Zn3SSe2 (space group I-4m2), (100) surface, 3.9 Å film
functional: DFT-PBEsol
theoretical smallest direct gap: 2.466 eV

La$_{2}$Sc$_{2}$Ge$_{2}$N (100) surface (space group I4/mmm), thickness t = 4.4 Å
functional: DFT-r2SCAN
surface energy: 1.27 J/m²

K$_{2}$MnI$_{5}$ (100) surface (space group I4mm), thickness t = 12.5 Å
functional: r2SCAN+rVV10
surface energy: 0.15 J/m²

MgCd$_{4}$S$_{5}$ (100) surface (space group I-4m2), thickness t = 8.2 Å
functional: DFT-HSE06
ionization potential: 6.65 eV

ScIr$_{2}$In (space group P4/mmm), neutral point defect V$_{In}$, 32-atom supercell, elemental reference states
functional: MACE-MPA-0 (machine-learned potential)
defect formation energy: 2.91 eV

Ba$_{4}$PdAu (space group C2/c)
functional: DFT-HSE06
theoretical band gap: 0.00 eV

SrCuMnSe$_{3}$ (space group Cmcm)
functional: DFT-HSE06
density of states within about 0.4 eV of the Fermi level: 0.313 states/eV per atom
spin polarisation near the Fermi level: 83.13 %
largest spin moment on one atom: 4.405 μB

SrCa$_{2}$Pt (space group Pnma)
functional: optB86b-vdW
theoretical gap between filled and empty levels: 0.000 eV

NaLi2LaBi2 (space group C2/m), Ca substituting for Na, 1 in 4
functional: DFT-r2SCAN
theoretical widest gap near the Fermi level: 0.414 eV
theoretical gap between filled and empty levels: 0.000 eV

orthorhombic CuGeO3 (space group Pmma), Se substituting for Ge, 12.5% Se
functional: PBEsol+DMFT
remark: not the ground state
largest lasting moment of a d shell in the paramagnet: 0.903 μB
largest instantaneous moment of a d shell: 0.961 μB

Sc$_{2}$MoO$_{6}$ (space group P4$_{2}$/mnm), neutral point defect V$_{Mo}$, supercell of 36 atoms
functional: r2SCAN+D3(BJ)
net spin moment of the cell: 2 μB
largest spin moment on one atom: 0.798 μB

FeSO4 (space group Pmn21), (100) surface, 8.9 Å film
functional: GAM
remark: not the ground state
electron affinity: 4.94 eV

Ba$_{2}$LaRhO$_{6}$ (110) surface (space group Fm-3m), thickness t = 12.0 Å
functional: DFT-HSE06
density of states within about 0.2 eV of the Fermi level: 0.157 states/eV per atom
spin polarisation near the Fermi level: -100 %
largest spin moment on one atom: 1.156 μB

V$_{11}$Pt (001) surface (space group Immm), thickness t = 12.4 Å
functional: DFT-r2SCAN
work function: 4.79 eV

Ta$_{6}$GaSb (space group Pm-3), neutral point defect V$_{Ga}$, 32-atom supercell, elemental reference states
functional: DFT-HSE06
remark: doubtful: it includes the strain energy of another functional's geometry
defect formation energy: 4.99 eV

indium vanadate-I, point defect Cu$_{In}$ (site 1 of 2), 1 out of 4
functional: DFT-r2SCAN
substitution energy: 4.22 eV

Mg$_{2}$Au$_{3}$Bi (101) surface (space group P4/mmm), thickness t = 9.5 Å
functional: DFT-HSE06
remark: doubtful: it includes the strain energy of another functional's geometry
surface energy: 0.89 J/m²

Sr4Al3Ga3 (space group Amm2)
functional: DFT-r2SCAN
bulk modulus: 38 GPa

FeNi$_{5}$ (110) surface (space group P4/mmm), thickness t = 3.5 Å
functional: DFT-HSE06
net moment: 1.31 μB per atom

CaFeNiAs2 (space group I-4m2), (100) surface, 4.0 Å film
functional: DFT-r2SCAN
remark: not the ground state
density of states within about 0.2 eV of the Fermi level: 0.380 states/eV per atom
spin polarisation near the Fermi level: 3.67 %
largest spin moment on one atom: 2.700 μB

Li$_{5}$CuO$_{4}$ (space group C2/m)
functional: DFT-HSE06
theoretical band gap: 2.75 eV

BeGeN$_{2}$ (010) surface (space group Pna2$_{1}$), thickness t = 11.8 Å
functional: DFT-HSE06
mean distance to the nearest neighbour: 1.737 Å
distance between the film's outermost nuclei: 10.31 Å
shortest distance between two atoms: 1.588 Å

Sc$_{3}$CuZn$_{3}$Si$_{2}$ (space group P-62m)
functional: DFT-PBEsol
bulk modulus: 110 GPa

Ba3ScTa2O9 (space group P-3m1), neutral Ta vacancy, 30-atom cell
functional: DFT-r2SCAN
density of states within about 0.4 eV of the Fermi level: 0.630 states/eV per atom

NaRuPb$_{2}$O$_{6}$ (001) surface (space group P2$_{1}$/c), thickness t = 4.0 Å
functional: DFT-PBEsol
surface energy: 0.70 J/m²

WVO$_{4}$ (110) surface (space group I4$_{1}$md), thickness t = 9.4 Å
functional: OFR2
work function: 5.10 eV

ScBiO$_{4}$ (space group Cmmm), point defect Hf$_{Sc}$, 1 out of 4
functional: DFT-HSE06
substitution energy: -0.89 eV

WSi$_{4}$C$_{5}$ (space group R3m)
functional: DFT-r2SCAN
density of states within about 0.4 eV of the Fermi level: 0.193 states/eV per atom

Ag3Al5 (space group P2/m), neutral Al vacancy (next to 3 Ag and 9 Al), 32-atom cell, Ag-rich
functional: DFT-HSE06
remark: doubtful: it includes the strain energy of another functional's geometry
defect formation energy: 0.77 eV

hexagonal Ti$_{3}$Sn, point defect In$_{Sn}$, 1 out of 6
functional: r2SCAN+D3(BJ)-ATM
substitution energy: 0.56 eV

SrMnSb2 (space group P4/nmm)
functional: PBEsol+DMFT
remark: not the ground state
largest lasting moment of a d shell in the paramagnet: 3.480 μB
largest instantaneous moment of a d shell: 3.622 μB

HfCoAl (space group P31m), point defect Ga$_{Co}$ (9-fold site), 1 out of 9
functional: r2SCAN+rVV10
substitution energy: -0.39 eV